* H₂F₃⁻-induced Si–Si cleavage of Si(SiH₃)F₂-SiH₃ in water (cluster model for Si), plus 3 explicit H2O, etchant conc. 1 M, proceeding associatively: PBE0-D3(BJ)/SMD//B3LYP-D4 (remark: this method missed its lab check) relative Gibbs energy of the pre-reactive complex (25 °C, separated reactants as zero) 22.5 kJ mol⁻¹, free-energy difference at 25 °C (first intermediate, an adduct, minus separated reactants) 1.3 kJ mol⁻¹, second-intermediate free energy referenced to the free reactants (bond broken, entering group bonded to the centre, 25 °C) 69.6 kJ mol⁻¹, G_rel of TS3 (forming Si···F bond, 3 H transfers, zero at separated reactants, 25 °C) 69.6 kJ mol⁻¹, G_rel of the product complex (25 °C, reference: infinitely separated reactants) -101.9 kJ mol⁻¹
* the aqueous cleavage of the Al-N bond of Al(OH)2(H2O)-NHAl(OH)2(H2O) (a cluster model of AlN) by H2SO4, 3 further explicit waters, etchant at 1 mol/L, its parts already together, a path on which the metal first binds the new group: ωB97M-V/SMD//B3LYP-D4 (remark: this method missed its lab check; includes the metal's uptake of water; the metal may hold too few waters; forms with a further bridge, which can be much lower, were left out) relative Gibbs energy of the pre-reactive complex (25 °C, separated reactants as zero) -34.7 kJ mol⁻¹, G(TS1) − G(separated reactants) for Al–O bond formation with H transfer at 25 °C -26.6 kJ mol⁻¹, ΔG of the intermediate vs. separated reactants (bond intact, new ligand other than H2O on the metal, 25 °C) -98.2 kJ mol⁻¹, free energy of the second transition state (Al–N bond breaking) relative to the isolated reactants at 25 °C -7.6 kJ mol⁻¹, G_rel of the product complex (25 °C, reference: infinitely separated reactants) -92.3 kJ mol⁻¹
* aqueous Si-Ge scission with F⁻ as the etching species (SiH₂(OH)-Ge(GeH₃)₃ cluster for SiGe), plus 3 explicit H2O, etchant conc. 1 M, proceeding associatively: ωB97M-V/C-PCM//B3LYP-D4 (remark: this method missed its lab check) relative Gibbs energy of the pre-reactive complex (25 °C, separated reactants as zero) 27.8 kJ mol⁻¹, first transition-state free energy referenced to the reactants at infinite separation (silicon–fluorine bond formation, 25 °C) 37.7 kJ mol⁻¹, free-energy difference at 25 °C (first intermediate, an adduct, minus separated reactants) 14.1 kJ mol⁻¹, free energy of the second transition state (Si–Ge bond breaking) relative to the isolated reactants at 25 °C 2.9 kJ mol⁻¹, second-intermediate free energy referenced to the free reactants (bond broken, entering group bonded to the centre, 25 °C) -12.9 kJ mol⁻¹, Gibbs free energy of TS3 (H transfer) relative to the separated reactants at 25 °C 11.9 kJ mol⁻¹
* aqueous hydrolysis of the silicon model compound Si(OH)₃-SiH₃ at the Si-Si bond, no further explicit waters, etchant at 1 mol/L, direct path with no adduct: PBE0-D3(BJ)/SMD//B3LYP-D4 (remark: this method missed its lab check) relative Gibbs energy of the pre-reactive complex (25 °C, separated reactants as zero) 4.8 kJ mol⁻¹, Gibbs energy of the transition state relative to the separated reactants (Si-O forms, Si-Si breaks and H transfer, 25 °C) 148.5 kJ/mol, G_rel of the product complex (25 °C, reference: infinitely separated reactants) -82.9 kJ mol⁻¹
* attack of OH⁻ in water that breaks the Si-Si dimer bond (SiF-Si) of a nine-atom Si(100) cage capped with H (a silicon cluster model), plus 3 explicit H2O, etchant conc. 1 M, proceeding associatively: PBE0-D3(BJ)/SMD//B3LYP-D4 (remark: this method missed its lab check) relative Gibbs energy of the pre-reactive complex (25 °C, separated reactants as zero) 33.5 kJ mol⁻¹, G(TS1) − G(separated reactants) for Si–O bond formation with H transfer at 25 °C 42.4 kJ mol⁻¹, free-energy difference at 25 °C (first intermediate, an adduct, minus separated reactants) -22.5 kJ mol⁻¹, ΔG_TS2 (Si-Si breaking, T = 25 °C, relative to the free reactants) -10.6 kJ mol⁻¹, second-intermediate free energy referenced to the free reactants (bond broken, entering group bonded to the centre, 25 °C) -22.2 kJ mol⁻¹, Gibbs free energy of TS3 (H transfer) relative to the separated reactants at 25 °C -16.4 kJ mol⁻¹
* rupture of the Si–O bond of SiF₃-OSi(OH)₃ (a molecular model of SiO₂) by F⁻-assisted water attack in aqueous medium, plus 3 explicit H2O, etchant conc. 1 M, proceeding associatively: ωB97M-V/SMD//B3LYP-D4 (remark: this method missed its lab check) relative Gibbs energy of the pre-reactive complex (25 °C, separated reactants as zero) 4.5 kJ mol⁻¹, ΔG‡(TS1) relative to separated reactants (Si–O formation + 2 H transfers, 25 °C) 27.1 kJ mol⁻¹, Gibbs energy of the addition intermediate at 25 °C measured from the isolated reactants -27.4 kJ mol⁻¹, G_rel of the product complex (25 °C, reference: infinitely separated reactants) -19.9 kJ mol⁻¹
* aqueous cleavage of the Si-O bond of Si(CH(CH3)2)(OH)2-OSiH3 (a cluster model of a low-k film or a silane's monolayer) by OH⁻, plus 3 explicit H2O, etchant conc. 1 M, proceeding associatively: ωB97M-V/C-PCM//B3LYP-D4 (remark: this method missed its lab check) relative Gibbs energy of the pre-reactive complex (25 °C, separated reactants as zero) -12.3 kJ mol⁻¹, first transition-state free energy referenced to the reactants at infinite separation (silicon–oxygen bond formation, 25 °C) 42.6 kJ mol⁻¹, Gibbs energy of the addition intermediate at 25 °C measured from the isolated reactants 30.4 kJ mol⁻¹, free energy of the second transition state (Si–O bond breaking) relative to the isolated reactants at 25 °C 38.0 kJ mol⁻¹, G_rel of the product complex (25 °C, reference: infinitely separated reactants) -10.5 kJ mol⁻¹
* aqueous Mo-O scission with Cl⁻ as the etching species (MoO₂(OH)-OMoO₂OH cluster for MoO₃), 3 extra explicit H2O, [etchant] = 1 M, incoming ligand coordinates to the metal first: ωB97M-V/SMD//B3LYP-D4 (remark: this method missed its lab check; includes the metal's uptake of water; the metal may hold too few waters; forms with a further bridge, which can be much lower, were left out) relative Gibbs energy of the pre-reactive complex (25 °C, separated reactants as zero) -7.8 kJ mol⁻¹, first transition-state free energy referenced to the reactants at infinite separation (molybdenum–chlorine bond formation, 25 °C) 25.3 kJ mol⁻¹, ΔG of the intermediate vs. separated reactants (bond intact, new ligand other than H2O on the metal, 25 °C) 9.0 kJ mol⁻¹, G_rel of the product complex (25 °C, reference: infinitely separated reactants) 12.3 kJ mol⁻¹
* aqueous oxidation of the Si-Si bond of SiHF-Si on an edge of a ten-atom cage cut from silicon and capped with H, as on a (100) face (a cluster model of silicon) by peracetic acid, microsolvated by 3 additional H2O, c(etchant) = 1 mol/L, oxidation in multiple steps: PBE0-D3(BJ)/SMD//B3LYP-D4 (remark: this method missed its lab check) relative Gibbs energy of the pre-reactive complex (25 °C, separated reactants as zero) 27.0 kJ mol⁻¹, Gibbs energy of the addition intermediate at 25 °C measured from the isolated reactants 38.6 kJ mol⁻¹, G_rel of the product complex (25 °C, reference: infinitely separated reactants) -458.0 kJ mol⁻¹
* Si–C bond cleavage in Si(OH)₃-CH₂SiH₃ (SiC or SiCO cluster model) via acid hydrolysis with H₃O⁺ in water, 1 further explicit water, etchant at 1 mol/L, dissociative path: ωB97M-V/SMD//B3LYP-D4 (remark: this method missed its lab check; with so few waters the separated reactants lie too high, so the etchant seems too reactive) relative Gibbs energy of the pre-reactive complex (25 °C, separated reactants as zero) 23.1 kJ mol⁻¹, free energy of TS1 (H transfer) relative to isolated reactants at 25 °C 152.0 kJ mol⁻¹, free energy of INT1 (bond still intact) relative to isolated reactants at 25 °C 122.4 kJ mol⁻¹, G_IM2 − ΣG(isolated reactants) at 25 °C (bond-cleaved intermediate with the vacated site unoccupied) 101.2 kJ mol⁻¹, G_rel of the product complex (25 °C, reference: infinitely separated reactants) -32.9 kJ mol⁻¹
* the aqueous cleavage of the Si-H bond of SiH(SiH3)2-H (a cluster model of silicon) by HF2⁻, 1 further explicit water, etchant at 1 mol/L, associative path: ωB97M-V/C-PCM//B3LYP-D4 (remark: this method missed its lab check; with so few waters the separated reactants lie too high, so the etchant seems too reactive) relative Gibbs energy of the pre-reactive complex (25 °C, separated reactants as zero) 37.7 kJ mol⁻¹, first transition-state free energy referenced to the reactants at infinite separation (silicon–fluorine bond formation, 25 °C) 64.7 kJ mol⁻¹, Gibbs energy of the addition intermediate at 25 °C measured from the isolated reactants 58.9 kJ mol⁻¹, Gibbs energy of the second transition state relative to the separated reactants (Si-F forms, Si-H breaks and H transfer, 25 °C) 87.1 kJ/mol, G_rel of the product complex (25 °C, reference: infinitely separated reactants) -48.5 kJ mol⁻¹
* the aqueous cleavage of the Si-N bond of SiF3-NHSiH3 (a cluster model of silicon nitride) by water (helped by ethylenediamine), 3 further explicit waters, etchant at 1 mol/L, associative path: ωB97M-V/C-PCM//B3LYP-D4 (remark: this method missed its lab check) relative Gibbs energy of the pre-reactive complex (25 °C, separated reactants as zero) 24.1 kJ mol⁻¹, free-energy difference at 25 °C (first intermediate, an adduct, minus separated reactants) -2.7 kJ mol⁻¹, Gibbs free energy change from the isolated reactants to the second transition state (involving 2 H transfers) at 25 °C 1.3 kJ mol⁻¹, Gibbs free energy change from the separated reactants to the second intermediate, an adduct, at 25 °C -50.1 kJ mol⁻¹, Gibbs free energy of TS3 (H transfer) relative to the separated reactants at 25 °C -7.1 kJ mol⁻¹, G(INT3, adduct) − G(separated reactants) at 25 °C -19.4 kJ mol⁻¹
* aqueous cleavage of the Si-O bond of Si(OH)3-OAs(OH)2 (a cluster model of arsenic-doped oxide) by acid hydrolysis with H3O⁺, plus 3 explicit H2O, etchant conc. 1 M, proceeding associatively: PBE0-D3(BJ)/SMD//B3LYP-D4 (remark: this method missed its lab check; probably too high, as the hydronium must stay beside the bond) relative Gibbs energy of the pre-reactive complex (25 °C, separated reactants as zero) 19.1 kJ mol⁻¹, G(TS1) − G(separated reactants) for Si–O bond formation with H transfer at 25 °C 75.5 kJ mol⁻¹, Gibbs energy of the addition intermediate at 25 °C measured from the isolated reactants 75.4 kJ mol⁻¹, free-energy change from the separated reactants to the second transition state (Si–O bond scission accompanied by hydrogen transfer) at 25 °C 73.9 kJ mol⁻¹, G_rel of the product complex (25 °C, reference: infinitely separated reactants) 22.1 kJ mol⁻¹
* aqueous SiH₃-H + OH⁻ reaction (Si-H bond broken), plus 3 explicit H2O, etchant conc. 1 M, proceeding associatively: ωB97M-V/SMD//B3LYP-D4 (remark: this method missed its lab check) relative Gibbs energy of the pre-reactive complex (25 °C, separated reactants as zero) 27.6 kJ mol⁻¹, first transition-state free energy referenced to the reactants at infinite separation (silicon–oxygen bond formation, 25 °C) 51.2 kJ mol⁻¹, free-energy difference at 25 °C (first intermediate, an adduct, minus separated reactants) 36.5 kJ mol⁻¹, free energy of the second transition state (Si–H bond breaking) relative to the isolated reactants at 25 °C 65.7 kJ mol⁻¹, second-intermediate free energy referenced to the free reactants (bond broken, entering group bonded to the centre, 25 °C) 45.2 kJ mol⁻¹, Gibbs free energy of TS3 (H transfer) relative to the separated reactants at 25 °C 47.7 kJ mol⁻¹
* aqueous-phase peroxyacetic acid oxidation of the Ge-H bond in a GeH(SiH₃)(OH)-H cluster representing SiGe, 3 additional explicit water molecules, 1 M etchant, single-step oxidation: PBE0-D3(BJ)/SMD//B3LYP-D4 (remark: this method missed its lab check) relative Gibbs energy of the pre-reactive complex (25 °C, separated reactants as zero) 17.9 kJ mol⁻¹, Gibbs free energy of the transition state (Ge–O and H–O formation, Ge–H and O–O cleavage) relative to the separated reactants at 25 °C 92.4 kJ mol⁻¹, G_rel of the product complex (25 °C, reference: infinitely separated reactants) -361.6 kJ mol⁻¹
* the aqueous cleavage of the Si-O bond of SiH(OH)2-OSiH3 (a cluster model of hydrogen silsesquioxane) by F⁻, 3 further explicit waters, etchant at 1 mol/L, associative path: PBE0-D3(BJ)/SMD//B3LYP-D4 (remark: this method missed its lab check) relative Gibbs energy of the pre-reactive complex (25 °C, separated reactants as zero) 11.8 kJ mol⁻¹, first transition-state free energy referenced to the reactants at infinite separation (silicon–fluorine bond formation, 25 °C) 39.0 kJ mol⁻¹, Gibbs energy of the addition intermediate at 25 °C measured from the isolated reactants 25.9 kJ mol⁻¹, free energy of the second transition state (Si–O bond breaking) relative to the isolated reactants at 25 °C 51.6 kJ mol⁻¹, G_rel of the product complex (25 °C, reference: infinitely separated reactants) 28.5 kJ mol⁻¹